Calculated properties

We ran r²SCAN on Mg16O15N (Im-3m) and found that its theoretical max. energy gap near E_F is 4.801 eV and its theoretical electronic gap between occupied and empty levels is 0.000 eV. We ran optB88-vdW on the (001) surface plane of rock-salt NbC (Fm-3m) (4.4 Å thick film) and found that its N(E) within ~0.2 eV of E_F is 0.372 states/eV per atom. When a Sb-for-Zr substitution in ordered Hf0.5Zr0.5S2 (P-3m1) (1 of 4 replaced) is calculated with DFT-LDA, the ΔE_sub is 4.72 eV. We ran revPBE on orthorhombic CsPbBr3 (Pnma) (remark: doubtful: it includes the strain energy of another functional's geometry) and found that its ΔH_f is -1.34 eV/atom. When a Se-for-I substitution in NiBrI (R3m) (1 of 8 replaced) is calculated with DFT-LDA (remark: doubtful: the moment doesn't fit the electron count, so bands are partly filled on this k-mesh), the cell spin magnetic moment is 0.778 μB and the maximum local spin moment is 1.161 μB. We ran MACE-MPA-0 (machine-learned potential) on TiVO4 (Pnc2) and found that its ω_max(Γ) of the simulation cell is 714.9 cm⁻¹. We ran SevenNet-0 (machine-learned potential) on GaSc2SbSeTe5 (Pm) and found that its volume per atom is 32.0 Å3/atom. We ran GGA-PBE on the (010) surface plane of C54 TiSi2 (Fddd) (8.1 Å thick film) and found that its theoretical bandgap energy is 0.00 eV. In the lab, bulk TiSi2 (face-centred orthorhombic, Fddd) shows a band gap of 0 eV (a metal, no gap).